Computed values

Q: What does GGA-PBE give for a free-standing 2D crystal of Hf<sub>2</sub>ZrTiN<sub>4</sub>Br<sub>4</sub> (remark: doubtful)?
A: The IP is 6.38 eV.

Task: estimate the GGA-PBEsol result for a free-standing 2D crystal of SnO.
Answer: IP 5.06 eV